First-principles data

- IrAl (Pm-3m), free-standing [100] nanowire (d = 0.48 nm), wire stoichiometry Al<sub>2</sub>Ir<sub>2</sub>, 4 atoms in the 1D unit cell, temperature 300 K, axial current flow: r²SCAN (remark: not checked against measurements; magnetic here, unlike the bulk, perhaps spuriously) ballistic conductance G<sub>b</sub> with E<sub>F</sub> shifted by -0.2 eV 2.00 G₀, ballistic conductance G<sub>b</sub> with E<sub>F</sub> shifted by -0.1 eV 2.00 G₀, ballistic conductance G<sub>b</sub> with E<sub>F</sub> shifted by +0.1 eV 2.00 G₀, ballistic conductance G<sub>b</sub> with E<sub>F</sub> shifted by +0.2 eV 1.98 G₀
- rhodium aluminide (Pm-3m), free-standing [100] nanowire (d = 0.82 nm), wire stoichiometry Al<sub>6</sub>Rh<sub>6</sub>, 12 atoms in the 1D unit cell, temperature 300 K, axial current flow: PBEsol + non-self-consistent spin-orbit coupling on rescaled r2SCAN geometries (remark: not checked against measurements) Sharvin conductance 5.87 G₀, G<sub>ballistic</sub>/A 0.858 ×10¹⁵ S/m², specific ballistic conductance (G/A) divided by its bulk value 1.79, σ/σ<sub>bulk</sub> (same constant τ) 1.42
- rhodium (Fm-3m), free-standing [110] nanowire (d = 0.96 nm), periodic cell of 14 atoms, current parallel to the wire, at 300 K: PBEsol on rescaled r2SCAN geometries (remark: not checked against measurements; functionals differ widely on its moments) ballistic conductance G<sub>b</sub> with E<sub>F</sub> shifted by -0.2 eV 17.5 G₀, ballistic conductance G<sub>b</sub> with E<sub>F</sub> shifted by -0.1 eV 17.5 G₀, ballistic conductance G<sub>b</sub> with E<sub>F</sub> shifted by +0.1 eV 17.3 G₀, ballistic conductance G<sub>b</sub> with E<sub>F</sub> shifted by +0.2 eV 15.6 G₀